Computed values

DFT-r2SCAN run on SiO2 on Si(001) under 1.5% biaxial tension, Si dangling bond (backed by three Si, a model of the Pb1 centre) near the interface, 1.1 Å into the Si from interface 1 (remark: one site in one model; shallow levels aren't counted) finished: defect charge stable across the Si bandgap = 0.00 e